crystal; symmetry; case; functional; remark; result
H at an interstitial site in a-In2O3; -; 180-atom sample no. 4; DD-PBE0 + transition-state theory with r2SCAN prefactors; "a learned potential made the glass; the activation energy is too high, to judge by measurements"; log10 D0 (cm²/s), q = +1, 100–400 °C -0.9
α-cristobalite SiO2(101) with 4.9 single silanols per nm²; -; "band of the Si-O stretch of O bonded to Si and Ta (mixed with the motion of the slab's own bonds; one mode per cell) at the reacting site before the step Ta-O-H* + HfCl4 → Ta-O-HfCl3* + HCl (earlier: TaCl5 binds at O-H and loses Cl as HCl, then H2O replaces the grafted group's Cl with OH, releasing HCl (four times)), 1.6 nm² cell"; r2SCAN+rVV10; such values missed their lab check in r2SCAN+rVV10; "harmonic wavenumber 1042 1/cm; harmonic frequency with H replaced by D 1040 1/cm"
monoclinic (P21/c) Hf0.75Zr0.25O2 with Ba on 3.12% of the cation sites and compensating vacancies on 1.56% of the O sites; -; stress-free, one quasi-random Hf23Zr8BaO63 cell; LDA; not checked against measurements; energy relative to the polar orthorhombic Pca2_1 phase -30.0 meV per formula unit
zinc telluride; F-43m; cleavage on the (100) plane, cut between atomic planes 1.53 Å apart, with Zn outermost on one side and Te on the other; r2SCAN; -; "unrelaxed E_sep (opening δ = 1.05 Å) 1.213 J/m²; unrelaxed E_sep (opening δ = 1.4 Å) 1.750 J/m²; unrelaxed E_sep (opening δ = 1.9 Å) 2.268 J/m²; unrelaxed E_sep (opening δ = 2.6 Å) 2.553 J/m²; unrelaxed E_sep (opening δ = 3.6 Å) 2.671 J/m²"
amorphous Na2Si2O5; -; one triplet O2 molecule, at one cell's bottleneck, in a ring of 1 Na, 5 Si and 6 O atoms, centred 1.99 Å from the nearest atom of the undisturbed glass, closest contact O to Na 2.40 Å, at the transition state; r2SCAN+rVV10; "a learned potential made the glass; bonds of the glass change; the search can miss sites where the gas takes an electron or reacts"; "net Bader charge on the molecule -0.16 e; on-molecule spin as a fraction of the free-molecule spin (S/S_free) 0.94; intramolecular bond distance 1.238 angstrom; max. glass-atom displacement 1.82 angstrom; energy cost of deforming the glass 0.66 eV; residual deformation energy of the host after guest removal 0.20 eV"
2nd intermediate in Ta-O cleavage with HF2⁻(aq) as the etching species and the TaO(OH)2-OTaO(OH)2 cluster standing in for Ta2O5; -; "no further explicit waters, etchant at 1 mol/L, a path on which the metal first binds the new group; at this point: with the bond whole and a new group other than water on the metal"; ωB97M-V/SMD//B3LYP-D4; -; "WBI of the Ta–O bond to the leaving group 0.65; IAO partial charge of the central Ta 1.95 e; IAO-derived partial atomic charge on the O being displaced -0.84 e"
fluorinated w-ZnO(10-10), 11.9 F nm⁻²; -; "Ti atom (in Cl3Ti; bonded to 3 Cl, and to O and F of the surface) of reacted TiCl4 (split into Cl3Ti (on F, O and Zn) and Cl (on Zn)), coverage 0.75 per nm²"; HSE06 ΔSCF on r2SCAN+rVV10 geometries; "its lab check passed, but had no case like this; the surface is metastable, as it has a lower form; its calibration, in a metal, may not carry over; other products may be lower; less sure, as electrons probably drifted into a level that the hole pulls down; less sure for a transition metal in a compound"; EB(Ti 2p3/2) (adsorbate-free surface E_vac = 0, calibrated to one experimental line) 465.26 eV
zinc-blende ZnS(110), with one H2S for each top Zn, a third of them split into SH and H; -; etch step *Zn + *SH + HCl(g) + H2O(g) → *Zn-Cl + H2O(g) + H2S(g) (HCl turning SH into H2S, with H2O as the proton's relay), 1.22 nm² cell; transition-state theory on HSE06-D3(BJ)//r2SCAN+rVV10; "not checked against measurements; the reference surface relaxed to a lower form"; "log10(k/s⁻¹) from the adsorbed state at 25 °C 2.2; log10(k/s⁻¹) from the adsorbed state at 250 °C 7.2; log10(k/s⁻¹) from the adsorbed state at 600 °C 10.0"
polar Pca2₁ phase of ZrO2 with 6.25 cat.% Nd and compensating vacancies on 1.56% of O sites; -; (001) film at -2% biaxial strain, one quasi-random Zr30Nd2O63 cell, uniform polarization reversal with oxygen crossing the cation planes, through Pbcm; PBEsol; "the same calculation in r2SCAN+rVV10 missed its lab check; real films switch at far lower fields"; "intrinsic coercive field for forward switching, from the steepest slope of the energy path 15.3 MV/cm; Ec,int from the path's maximum slope, backward direction 13.9 MV/cm"
the aqueous oxidation of the Si-Ge bond of Si(OH)2F-GeH3 (a cluster model of SiGe) by H2O2; -; 3 further explicit waters, etchant at 1 mol/L, multistep oxidation; ωB97M-V/SMD//B3LYP-D4; "this method missed its lab check; the change with temperature is unreliable; ωB97M-V's barriers for Ge and SiGe are far above those from measured etch rates"; "Gibbs energy of activation at 80 °C taken as the largest increase from the reactants or any preceding minimum 96.7 kJ/mol; log10 of the Eyring rate constant per bond (s⁻¹) at 80 °C and 1 M etchant -1.4"
normal Si-Si bond with an extra Cl atom near the interface of SiO2 on the (001) face of Si0.75Ge0.25 strained to Si; -; 1.6 Å into the Si0.75Ge0.25 from interface 1; r2SCAN; "one site in one model; shallow levels aren't counted; the passivant doesn't stay bonded at the defect; the defect moves or rebonds away from this site; its depth differs with its charge"; "stable charge state at the VBM of Si0.75Ge0.25 0.00 e; thermodynamically stable charge state at EF = E_CBM in Si0.75Ge0.25 -1 e"
alpha-quartz germania; P3_121; fluorine at the oxygen position adjacent to silicon at the germanium position, charge 0, spin 1/2, about C1 symmetry, nucleus: Si with 1 F at 1.60 Å and 3 O at 1.60 to 1.62 Å, part of the defect, 3.58 Å from the atom with the most spin; HSE06; "this charge is never the stable one; the isotropic part lacks core polarization"; "²⁹Si isotropic hf coupling (Axx + Ayy + Azz)/3 -3.14 MHz; ²⁹Si anisotropic HFCC A_aniso (A∥ = A_iso + 2A_aniso) -0.43 MHz"